Simulation summary

## diamond cubic Si (space group Fd-3m), Se on Si's site, charge +1, spin 1/2, about Td symmetry, nucleus: Se with 4 Si at 2.51 to 2.54 Å, part of the defect, 2.51 Å from the atom with the most spin
PBEsol on HSE06 geometries results
remark: the isotropic part lacks core polarization; in a test radical the isotropic part was over 25% off the all-electron value
isotropic ⁷⁷Se hyperfine coupling constant: 1418 MHz
⁷⁷Se dipolar hyperfine constant T (A∥ = A_iso + 2T): 0.00 MHz